Computed values

Formula & Symmetry & Case & Method & Result \\
\hline
FeCoB2 & Amm2 & (010) facet, 7.2 Å slab & SevenNet-0 (machine-learned potential) & surface energy 2.43 J/m² \\
ordered Al0.25In0.75P0.5As0.5 & Fmm2 & - & PBE & formation energy -0.31 eV per atom \\
Hf4CN3 & R-3m & N-site B (site 1 of 2), 16.7% B-doped & PBE & density of states within about 0.4 eV of the Fermi level 0.279 states/eV per atom \\
CdZnSe2 & P3m1 & (11-20) surface, 6.2 Å film & PBEsol & electron affinity 3.92 eV \\